amorphous SiO2 with 4.1×10¹⁴ OH/cm², reaction O-H* + SiHCl3 → O-SiHCl2* + HCl, slab cell with a surface area of 1.45 nm²
functional: rev-vdW-DF2//r2SCAN+rVV10
remark: not checked against measurements; one patch of a glass that a learned potential made; the reference surface relaxed to a lower form; the slab has a lower form
ΔEr for forming the adsorbed products from the non-interacting reactants: -0.60 eV
overall reaction energy, separated reactants to separated products: -0.24 eV
by-product desorption energy: 0.36 eV

oxygen interstitial (O_i) in low-density amorphous InGaZnO4, density 5.53 g/cc, where, in charge state 0, a peroxide bond joins an O bound to Ga (1.99 Å) and Zn (2.10, 2.43 Å) with an O bound to Zn (1.98, 2.01 Å), EF at the conduction band bottom, referenced to half the energy of O2
functional: DD-PBE0
remark: a learned potential made the glass; not checked against measurements, and a related check on crystals missed; one site in one model
E^f (q = 0): 0.31 eV
E^f (q = -2): -2.65 eV

tetragonal CaCoSi (P4/nmm), r²SCAN geometry
functional: LAK + Boltzmann transport with a constant relaxation time
remark: the same calculation in r2SCAN missed its lab check on Hall coefficients for a constant mean free path; without dispersion, so weakly bound layers or chains may lie too far apart
low-field Hall coefficient R0 for H ∥ a at T = 295 K: 2.55 ×10⁻¹⁰ m³/C
ordinary Hall coefficient R0 in the low-field limit (T = 295 K, H ∥ c, negative for electrons): 2.59 ×10⁻¹⁰ m³/C
orientationally averaged weak-field ordinary Hall coefficient at 295 K: 2.56 ×10⁻¹⁰ m³/C

adsorbed Mo(C6H6)2 on hydroxylated alpha-Al2O3(0001), 15.3 bridging OH/nm², intact molecule, surface coverage 0.73 nm^-2
functional: HSE06-D3//r2SCAN+rVV10
remark: not checked against measurements
energy of adsorption, negative when adsorption is favorable: -0.96 eV

S at the coincidence interface of Rh(111) with Ti-terminated TiN(111), one solute atom per 1.00 nm², matched at 16:13 surface cells, rotated by 13.9°, TiN strained by -0.4% and -0.4%
functional: DFT (r2SCAN)
remark: this method missed its lab check; an idealized interface, with no sites tried inside the TiN; the conductor would break within itself first
effect of solute on work of separation, per solute atom, Rice-Wang (positive = cohesion-enhancing, negative = embrittling), TiN-side fracture surface carrying the solute: -3.96 eV
change in Griffith work of interfacial separation due to the solute, per unit area, solute on the TiN free surface after cleavage: -0.63 J/m^2

Sn-substituted HfO2 in the antipolar orthorhombic Pbca structure (6.25% of cation sites) with uncompensated vacancies on 3.12% of the O sublattice, σ = 0, single SQS configuration, Hf30Sn2O62
functional: DFT-PBEsol
remark: not checked against measurements
smallest pseudocubic lattice constant: 4.973 Å
intermediate pseudo-cubic cell parameter: 5.072 Å
longest cell edge in the pseudocubic setting: 5.225 Å

diamond cubic Si (Fd-3m), Be on Si's site, charge -2, no free-carrier scattering, 1e20 defects/cm³
functional: r2SCAN + T-matrix and Boltzmann transport
remark: this method missed its lab check on dopants that give free carriers
average rate of phonon scattering by defects at 1 THz: 0.030 ns⁻¹
average rate of phonon scattering by defects at 1.5 THz: 0.15 ns⁻¹
average rate of phonon scattering by defects at 2 THz: 0.49 ns⁻¹
average rate of phonon scattering by defects at 3 THz: 3.1 ns⁻¹
average rate of phonon scattering by defects at 4 THz: 13 ns⁻¹
average rate of phonon scattering by defects at 6 THz: 23 ns⁻¹

Ru(0001) (clean surface), hexamethyldisilazane adsorbed, slab cell with a surface area of 1.01 nm²
functional: r2SCAN+rVV10
Δμ per cell on adsorption (positive for positive end outward): 0.62 e Å
ΔΦ_ads: -1.12 eV
vibrational zero-point term in the adsorption energy: -0.06 eV
harmonic-limit adsorption entropy at 250 °C, 1 bar: -182 J/(mol K)

hydroxylated monoclinic ZrO2(-111) facet bearing 4.5 bridging OH groups per square nanometer, reaction C4H12NSi* + H2O → C4H13NOSi + H* at a full inhibitor layer of bis(dimethylamino)dimethylsilane (bound by SiMe2(NMe2)2 + H* → SiC4H12N* + C2H7N; 2.3 per nm²), slab cell with a surface area of 1.33 nm²
functional: ωB97M-V//r2SCAN+rVV10
remark: r2SCAN+rVV10 missed its lab check on layers' densities and losses; a higher saddle may lie on the way
activation energy from the adsorbed state: 1.52 eV
ΔE‡ relative to the separated reactants: 0.46 eV

Ag segregated at the Σ9 (114)[1-10] symmetric tilt grain boundary in fcc Cu, 1 solute atom per 1.08 nm²
functional: DFT-PBEsol
remark: the same calculation in r2SCAN missed its lab check
segregation energy at the preferred site with respect to the substitutional position in bulk Cu (negative = exothermic): -0.48 eV

surface step MoCl4* + B* → MoCl3* + BCl* on the (321) face of molybdenum
functional: rev-vdW-DF2
remark: this method missed its lab check; a lower path, on which other bonds change too, may exist; a reactant or product has no intact minimum
E_act vs. separately adsorbed reactants: 1.01 eV

amorphous In-Ga-Zn oxide (In:Ga:Zn = 5:1:6), Ga atom (neighbours O at 1.83, 1.86 and 1.88 Å; H at 1.57 Å; nearest metal In at 3.05 Å; 1.57 Å from the defect) at an O vacancy holding one H (charge -1; as H on metal; the missing O was bonded to 1 In, 1 Ga and 1 Zn; nearest metals In at 1.7 Å, In at 2.0 Å, In at 2.3 Å, Zn at 2.3 Å and Zn at 3.7 Å)
functional: DFT (r2SCAN)
remark: such values missed their lab check; a learned potential made the glass; the structure isn't a minimum in HSE06; metals trap two of the electrons, and in HSE06 such forms are almost never as stable as charge +1
gallium-71 quadrupolar coupling C_Q: -17.6 MHz
asymmetry ηQ of the quadrupole coupling tensor: 0.53

amorphous HfO2 with 6.7×10¹⁴ OH/cm², dichlorobis(cyclopentadienyl)hafnium adsorbed on a full inhibitor layer of bis(dimethylamino)dimethylsilane (bound by SiMe2(NMe2)2 + H* → SiC4H12N* + C2H7N; 1.7 per nm²), 1.19 nm² supercell, gas pressure 10 Pa
functional: transition-state theory on optB88-vdW//r2SCAN+rVV10
remark: not checked against measurements; one patch of a glass that a learned potential made; with estimated vibrations
base-10 logarithm of the equilibrium fractional coverage of the intact adsorbate at 250 °C, without reactions: -6.1

bulk MgF2 (P42/mnm), etch reaction MgF2(s) + 2 Hacac(g) → Mg(acac)2(g) + 2 HF(g)
functional: ωB97M-V//r2SCAN+rVV10
remark: only r2SCAN+rVV10 has a lab check's verdict
overall energy of reaction per atom etched: 2.54 eV

zinc-blende SiGe (F-43m), Sn on Ge's site next to interstitial F, an ordered alloy, charge +1
functional: DFT (r2SCAN)
remark: such values missed their lab check; one k-point can split like atoms by about 0.3 eV; the frozen core may make Si's shifts 10 to 20% too large
initial-state Si 2p core-level shift ΔEB with respect to the perfect crystal for the atom at 2.6 Å from the defect centre: 0.16 eV
initial-state Si 2p core-level shift ΔEB with respect to the perfect crystal for the atom at 2.7 Å from the defect centre: 1.07 eV
initial-state Si 2p core-level shift ΔEB with respect to the perfect crystal for the atom at 2.8 Å from the defect centre: 0.18 eV
initial-state Si 2p core-level shift ΔEB with respect to the perfect crystal for the atom at 2.9 Å from the defect centre: 0.20 eV
initial-state Si 2p core-level shift ΔEB with respect to the perfect crystal for the atom at 4.3 Å from the defect centre: 0.30 eV
initial-state Si 2p core-level shift ΔEB with respect to the perfect crystal for the atom at 4.4 Å from the defect centre: 0.30 eV

gaseous ZrCp2, name: bis(cyclopentadienyl)zirconium
functional: ωB97M-V//ωB97X-D3(BJ)
Zr 4d character of the excess-electron orbital in the relaxed anion: 57 %
Zr 5s character of the excess-electron orbital in the relaxed anion: 18 %
C 2p character of the excess-electron orbital in the relaxed anion: 14 %
fraction of the relaxed anion's excess-electron orbital outside the occupied free-atom shells: 12 %
root-mean-square radius of the excess electron's orbital at the optimized anion geometry: 2.3 Å

amorphous 4:2:3 indium-gallium-zinc oxide, In atom (bonded to 5 O; 3.75 Å from the defect) at an O vacancy (charge 0; the missing O was bonded to 2 In and 2 Ga; nearest metals Ga at 1.5 Å, Ga at 1.9 Å, In at 2.4 Å, In at 2.5 Å and Zn at 3.5 Å)
functional: LAK on r2SCAN geometries
remark: such values missed their lab check, which had only other elements; a learned potential made the glass; it may ionize in a larger cell
C_Q(¹¹⁵In): -163 MHz